Simulation summary

orthorhombic CoP was studied in r2SCAN+rVV10, where its net spin moment equals 0.14 μB/atom.
Y<sub>4</sub>ZnTe<sub>3</sub> in Cmcm was studied in r2SCAN+rVV10, where its net spin moment equals 0.07 μB/atom.
NaMg(SO4)F in C2/c was studied in DFT-r2SCAN, where its net spin moment equals 0.00 μB/atom.
LuIn<sub>2</sub> in Cmmm was studied in DFT-r2SCAN, where its net spin moment equals 0.00 μB/atom.
Ba<sub>15</sub>VGe<sub>16</sub>Si<sub>16</sub> in P1 was studied in DFT-r2SCAN (remark: the magnetic order is undecided), where its net spin moment equals 0.06 μB/atom.
Within DFT-r2SCAN, K<sub>2</sub>CuVTe<sub>4</sub> in Fddd is found to have a net spin moment of 0.00 μB/atom.
Within DFT-r2SCAN, UMn2Si2 in I4/mmm is found to have a net spin moment of 0.00 μB/atom.
Sr<sub>16</sub>Y<sub>7</sub>InTa<sub>8</sub>O<sub>48</sub> in I4/m was studied in DFT-r2SCAN, where its net spin moment equals 0.00 μB/atom.